DFT results

DFT-PBEsol predicts that a neutral vacancy on the barium sublattice in Ba4As3 (space group I-43d) (28-atom cell) has a density of states within about 0.4 eV of the Fermi level of 0.839 states/eV per atom.